Simulation summary

According to HSE06+D3(BJ), a neutral Cl monovacancy (V_{Cl}) in Al2Te2ClI (space group Cm, monoclinic) (36-atom simulation cell, with respect to the elemental phases) (remark: doubtful: it includes the strain energy of another functional's geometry) has an E_form of 3.68 eV. At the BEEF-vdW level, a neutral B interstitial in Hf5Ru6Sn (space group Immm) (24-atom cell, from the pure elements) (remark: doubtful: it includes the strain energy of another functional's geometry) shows an E_form of 2.04 eV. According to r2SCAN+D3(BJ)-ATM, a neutral As antisite on the P site (As_{P}) (next to 3 Ga and 1 In) in In5GaP2As4 (space group P3m1, trigonal) (48-atom simulation cell, with respect to the elemental phases) (remark: doubtful: it includes the strain energy of another functional's geometry) has an E_form of -0.19 eV. According to SevenNet-0 (machine-learned potential), a neutral Mo monovacancy (V_{Mo}) (site 1 of 2) in ordered W0.5Mo2.5Al (space group P-4m2, tetragonal) (32-atom simulation cell, with respect to the elemental phases) has an E_form of 2.00 eV. According to DFT (LDA), a neutral H interstitial defect (H_{i}) in SrZnB2O5 (space group C2, monoclinic) (27-atom simulation cell, with respect to the elemental phases) (remark: doubtful: it includes the strain energy of another functional's geometry) has an E_form of 2.22 eV. According to DFT (PBEsol), a neutral Sb antisite on the Rh site (Sb_{Rh}) (5-fold site) in Ba2Rh3PdSb4 (space group P-4m2, tetragonal) (30-atom simulation cell, with respect to the elemental phases) has an E_form of 1.00 eV. At the DFT (r2SCAN) level, a neutral Mg antisite on the Ru site (Mg_{Ru}) in MgRuAs (space group Pnma, orthorhombic) (24-atom simulation cell, with respect to the elemental phases) shows an E_form of 0.83 eV. According to PET-OMat-S (machine-learned potential), a neutral vanadium monovacancy (v_{V}) (site 2 of 2) in V3GaN (space group Cmcm, orthorhombic) (30-atom simulation cell, with respect to the elemental phases) has an E_form of 2.09 eV. According to DFT (LDA), a neutral Al vacancy (site 3 of 5) in Ti3CoAl8 (space group P2/m) (24-atom cell, from the pure elements) (remark: doubtful: it includes the strain energy of another functional's geometry) has an E_form of 2.18 eV. According to DFT (LDA), a neutral B interstitial in UFe2B6 (space group Immm) (27-atom cell, from the pure elements) (remark: doubtful: it includes the strain energy of another functional's geometry) has an E_form of 3.34 eV. According to HSE06+D3(BJ), neutral interstitial Zr (Zr_{i}) in HfZrTaS6 (space group P312, trigonal) (27-atom simulation cell, with respect to the elemental phases) (remark: doubtful: it includes the strain energy of another functional's geometry) has an E_form of -2.54 eV. According to rVV10, a neutral Zr vacancy in Hf2Zr2TaS10 (space group P-3m1) (45-atom cell, from the pure elements) has an E_form of 8.83 eV. According to MACE-MPA-0 (machine-learned potential), a neutral Se monovacancy (V_{Se}) (next to 3 Cd and 1 Zn) in ordered Cd0.5Zn0.5Se (space group Pmn2_1, orthorhombic) (32-atom simulation cell, with respect to the elemental phases) has an E_form of 2.41 eV. At the r2SCAN-L level, a neutral O monovacancy (V_{O}) (3-fold site) in K3CaHP2O8 (space group C2/m, monoclinic) (30-atom simulation cell, with respect to the elemental phases) (remark: doubtful: it includes the strain energy of another functional's geometry) shows an E_form of 4.83 eV. According to DFT (r2SCAN), a neutral B antisite on the Fe site (B_{Fe}) (next to 4 B, 1 Co, 3 Fe and 7 Ni) in Fe4CoNi3B4 (space group Amm2, orthorhombic) (36-atom simulation cell, with respect to the elemental phases) has an E_form of 1.74 eV. At the DFT (PBEsol) level, a neutral Co-on-Na antisite defect in Na2CoSe2 (space group Ibam) (30-atom supercell, referenced to the pure elements) (remark: not the ground state) shows an E_form of 2.51 eV. At the hybrid DFT (HSE06) level, a neutral Fe monovacancy (V_{Fe}) in CaFe2Al3 (space group Cmcm, orthorhombic) (24-atom simulation cell, with respect to the elemental phases) (remark: doubtful: it includes the strain energy of another functional's geometry) shows an E_form of 1.32 eV. According to LAK, a neutral O monovacancy (V_{O}) in CaBi2O6 (space group P-31m, trigonal) (27-atom simulation cell, with respect to the elemental phases) (remark: doubtful: it includes the strain energy of another functional's geometry) has an E_form of 1.81 eV. According to r2SCAN+D3(BJ), a neutral Si monovacancy (V_{Si}) in ZrSiC2 (space group P3m1, trigonal) (36-atom simulation cell, with respect to the elemental phases) has an E_form of 6.62 eV. At the r2SCAN+rVV10 level, a neutral O interstitial defect (O_{i}) in Sc6MnAs2 (space group P-62m, hexagonal) (27-atom simulation cell, with respect to the elemental phases) shows an E_form of -5.60 eV. At the DFT (LDA) level, a neutral K monovacancy (V_{K}) in potassium tribromide (KBr3) (space group R-3m, rhombohedral) (in the bromine-rich limit, using a cell of 32 atoms) (remark: doubtful: it includes the strain energy of another functional's geometry) shows an E_form of -0.30 eV. According to SCAN, a neutral Al antisite on the Au site (Al_{Au}) in HfAuAl (space group P-6m2, hexagonal) (36-atom simulation cell, with respect to the elemental phases) (remark: doubtful: it includes the strain energy of another functional's geometry) has an E_form of 0.90 eV. According to MACE-MPA-0 (machine-learned potential), neutral interstitial Te (Te_{i}) in Cd6SSe2Te3 (space group Pmm2, orthorhombic) (24-atom simulation cell, with respect to the elemental phases) has an E_form of 1.46 eV. According to r2SCAN+rVV10, a neutral Al monovacancy (V_{Al}) (10-fold site) in CaNi4Al8 (space group C2/m, monoclinic) (26-atom simulation cell, with respect to the elemental phases) has an E_form of 2.33 eV. According to vdW-DF3-opt1, a neutral Cd antisite on the Zn site (Cd_{Zn}) in MgCdZnO3 (space group C2/m, monoclinic) (36-atom simulation cell, with respect to the elemental phases) (remark: doubtful: it includes the strain energy of another functional's geometry) has an E_form of 1.06 eV. According to N12, a neutral Fr monovacancy (V_{Fr}) in FrHClBr (space group Pm, monoclinic) (32-atom simulation cell, with respect to the elemental phases) (remark: doubtful: it includes the strain energy of another functional's geometry) has an E_form of 4.47 eV. According to DFT (PBEsol), a neutral Se antisite on the Sb site (Se_{Sb}) in In3SbSe2 (space group I4/mmm, tetragonal) (30-atom simulation cell, with respect to the elemental phases) has an E_form of -0.74 eV. At the DFT (r2SCAN) level, a neutral Te monovacancy (V_{Te}) (4-fold site) in Cu2ZrSTe2 (space group P-1, triclinic) (24-atom simulation cell, with respect to the elemental phases) shows an E_form of 3.38 eV. At the DFT (PBEsol) level, a neutral Mo monovacancy (V_{Mo}) in W2MoN3 (space group P1, triclinic) (36-atom simulation cell, with respect to the elemental phases) shows an E_form of -1.71 eV. According to optB88-vdW, a neutral Zn antisite on the Sc site (Zn_{Sc}) in ScZnCrO4 (space group Imma, orthorhombic) (28-atom simulation cell, with respect to the elemental phases) (remark: doubtful: it includes the strain energy of another functional's geometry) has an E_form of 5.84 eV. According to r2SCAN+D4, neutral interstitial As (As_{i}) in Ba2ZnNAs (space group P2_1/m, monoclinic) (30-atom simulation cell, with respect to the elemental phases) (remark: doubtful: it includes the strain energy of another functional's geometry) has an E_form of 1.57 eV. According to MACE-MPA-0 (machine-learned potential), a neutral Zn-on-Bi antisite in Sr2ZnAsBi (space group P21/m) (30-atom cell, from the pure elements) has an E_form of 1.71 eV.